Computed values

With DFT-r2SCAN, we obtain for tetragonal VPd9Ga2 in No. 123 a Vzz(Ga) of 0.35 ×10²¹ V/m², an EFG asymmetry parameter η at the Ga site of 0.00, an abs(CQ) for Ga of 1.45 MHz and a position of the highest-frequency peak in the gallium NQR spectrum of 0.726 MHz.
Calculations on monoclinic Sc6PtAs2S3 in No. 12 with DFT-r2SCAN yield a real part of the relative permittivity at 633 nm of 3.0 and an imaginary part of the relative permittivity at 633 nm of 7.6.
Calculations on Pd2OCl2 in I41/amd with DFT-r2SCAN yield a bulk modulus B of 55 GPa.
With DFT-r2SCAN, we obtain for Pd12InSb3 in P4/mmm a spectral reflectance R(λ) at 450 nm of 63 %, a spectral reflectance R(λ) at 550 nm of 66 %, a spectral reflectance R(λ) at 633 nm of 65 % and a spectral reflectance R(λ) at 650 nm of 65 %.
Calculations on Fe2Sb3Te in Pm with DFT-r2SCAN yield a Vzz(Te) of -11.2 ×10²¹ V/m² and an EFG asymmetry parameter η at the Te site of 0.64.
With DFT-r2SCAN, we obtain for monoclinic Ba2GaAl2 in No. 12 a maximum ρλ over the transport axes of 98.2 ×10⁻¹⁶ Ω m².
Calculations on hexagonal Mg2Ni3Ga in No. 194 with DFT-r2SCAN yield a formation enthalpy of -0.3 eV/atom.
With DFT-r2SCAN, we obtain for orthorhombic Zr2GaP in No. 63 a real part of the relative permittivity at 633 nm of 4.7 and an imaginary part of the relative permittivity at 633 nm of 15.
With DFT-HSE06, we obtain for monoclinic C12H18Br4 in No. 9 a calculated band gap of 5.4 eV.
Calculations on CeAgTeSe in R-3m with r²SCAN+rVV10 yield a me* of 20.00 m0.
Calculations on monoclinic Ti4IrS8 in No. 12 with DFT-r2SCAN yield a calculated band gap of 0.0 eV.
With DFT-r2SCAN, we obtain for Ti4CSb2N in P-3m1 a mean Bader atomic volume of titanium of 9.7 Å3, a mean Bader atomic volume of carbon of 14.3 Å3, a mean Bader atomic volume of antimony of 26.0 Å3 and a mean Bader atomic volume of nitrogen of 12.4 Å3.
Calculations on trigonal YPtCrO6 in No. 163 with DFT-r2SCAN yield a Cr–O nearest-neighbor distance of 1.88 Å, a Pt–O nearest-neighbor distance of 1.98 Å and an Y–O nearest-neighbor distance of 2.29 Å.
With DFT-r2SCAN, we obtain for monoclinic Sr3Ac2UN6 in No. 12 a mean atoms-in-molecules (AIM) charge on Sr of 1.43 e, a mean atoms-in-molecules (AIM) charge on Ac of 1.95 e, a mean atoms-in-molecules (AIM) charge on U of 2.45 e and a mean atoms-in-molecules (AIM) charge on N of -1.77 e.
With r²SCAN+U, we obtain for monoclinic Li2MnFe(BO3)2 in No. 9 a site-averaged Mn spin moment (incl. induced contributions) of 5 μ_B and a site-averaged Fe spin moment (incl. induced contributions) of 4 μ_B.
With DFT-r2SCAN, we obtain for tetragonal LaAg4 in No. 139 (remark: metallic, and in good metals electrons carry most of the heat) a ratio of bulk modulus to shear modulus of 4.95, a speed of sound (longitudinal) of 3.36 km/s, a transverse elastic wave velocity vt of 1.34 km/s, a Debye sound velocity vD of 1.52 km/s, a ΘD of 161 K and an amorphous limit of the lattice thermal conductivity of 0.43 W m-1 K-1.
With r²SCAN shifted to the HSE06 gap, we obtain for triclinic PbCuAsO4 in No. 2 a refractive index in the long-wavelength limit of 2.02, a high-frequency relative permittivity of 4.07, a n at 589 nm of 2.08, a zero-frequency electronic birefringence Δn(0) of 0.082, an optical anisotropy Δn (589 nm) of 0.107 and an Abbe number Vd of 20.
With DFT-r2SCAN, we obtain for Pr4C2Cl5 in Immm an elastic tensor component C11 of 86.1 GPa, an elastic tensor component C12 of 38.7 GPa, an elastic tensor component C13 of 4.3 GPa, an elastic tensor component C22 of 85.0 GPa, an elastic tensor component C23 of 13.2 GPa and an elastic tensor component C33 of 81.8 GPa.
With DFT-r2SCAN, we obtain for orthorhombic CoGeOSe in No. 29 an E(VB) − E(VB−1) in the spin channel of the valence-band maximum of 0.00 eV.
Calculations on monoclinic Ba2Ni4CuSi4 in No. 12 with DFT-r2SCAN yield a Ba 5d projected DOS at the Fermi level (states/eV per Ba atom) of 0.58, a Ni 3d projected DOS at the Fermi level (states/eV per Ni atom) of 0.64, a Cu 3d projected DOS at the Fermi level (states/eV per Cu atom) of 0.12 and a Si 3p projected DOS at the Fermi level (states/eV per Si atom) of 0.52.
With DFT-r2SCAN, we obtain for Zr4Co3Ru in Pmmm a Zr 4d orbital occupancy per atom of 3.1, a normalized first moment of the occupied Zr 4d projected density of states about EF of -2.47 eV, a Co 3d orbital occupancy per atom of 7.8, a normalized first moment of the occupied Co 3d projected density of states about EF of -2.41 eV, a Ru 4d orbital occupancy per atom of 7.4 and a normalized first moment of the occupied Ru 4d projected density of states about EF of -2.71 eV.
With DFT-r2SCAN, we obtain for LaTaIr2Al in I-4m2 a cell volume per atom of 20 Å³/atom.
Calculations on Sn2Se3 in R-3m with r²SCAN+rVV10 yield an elastic tensor component C11 of 82.0 GPa, an elastic tensor component C12 of 24.9 GPa, an elastic tensor component C13 of 23.4 GPa, an elastic tensor component C33 of 39.2 GPa, an elastic tensor component C44 of 8.4 GPa and an elastic tensor component C14 of -1.7 GPa.
Calculations on monoclinic Ba5Si2N6 in No. 12 with DFT-r2SCAN yield a me* of 0.78 m0.
With DFT-r2SCAN, we obtain for hexagonal Zr6Sn2P in No. 189 a Drude plasma frequency of 2.28 eV, a Fermi-surface rms average of vF of 3.83 ×10⁵ m/s, a figure of merit ρ0λ of 37.3 ×10⁻¹⁶ Ω m², a minimum plasma frequency of 1.47 eV, a max. plasma freq. of 3.35 eV and a resistivity–mean free path product along the best axis of 17.3 ×10⁻¹⁶ Ω m².
Calculations on K3USe4 in P2/c with r²SCAN+rVV10 yield a density of states effective mass for electrons of 18 m0, a 300 K effective density of conduction-band states NC of 1.9e+21 cm⁻³, an energy of the next same-spin conduction band above the lowest conduction band of 0.00 eV, a hole density-of-states effective mass of 25 m0, a Nv at 300 K of 3.1e+21 cm⁻³ and an E(VB) − E(VB−1) in the spin channel of the valence-band maximum of 0.00 eV.
Calculations on hexagonal RbKRh2O4 in No. 187 with DFT-HSE06 yield a calculated minimum vertical gap between the valence and conduction bands of 3.50 eV and a calculated band-gap energy (incl. SOC) of 3.20 eV.
Calculations on rhombohedral Ba2MgNiIn6 in No. 166 with DFT-r2SCAN yield an unscreened plasma energy of the conduction electrons of 3.21 eV, a lowest bare plasma energy over all polarisations of 2.83 eV, a lowest plasmon energy of 10.25 eV, a localized surface plasmon resonance quality factor −ε1/ε2 at 633 nm of 0.60, a total solar absorptance of an opaque surface of 37 % and a daylight transmittance of a 10 nm film of 23 %.
Calculations on hexagonal Y2Ni3Ge in No. 194 with DFT-r2SCAN yield an Y 4d orbital occupancy per atom of 2.3, a normalized first moment of the occupied Y 4d projected density of states about EF of -2.51 eV, a Ni 3d orbital occupancy per atom of 8.8, a normalized first moment of the occupied Ni 3d projected density of states about EF of -1.94 eV, a Ge 4s orbital occupancy per atom of 1.4 and a normalized first moment of the occupied Ge 4s projected density of states about EF of -9.39 eV.
Calculations on hexagonal CsK3ZnSb2 in No. 194 with DFT-HSE06 yield a calculated band gap of 1.7 eV.
With DFT-r2SCAN, we obtain for NbMn3B2 in P6/mmm an ε2 at 0.5 eV excluding the intraband (Drude) term of 63, an ε2 at 0.75 eV excluding the intraband (Drude) term of 48, an ε2 at 1 eV excluding the intraband (Drude) term of 33, an ε2 at 1.25 eV excluding the intraband (Drude) term of 28, an ε2 at 1.5 eV excluding the intraband (Drude) term of 25 and an ε2 at 2 eV excluding the intraband (Drude) term of 23.
Calculations on cubic YNiCuSn in No. 216 with DFT-r2SCAN yield a formation enthalpy of -0.4 eV/atom.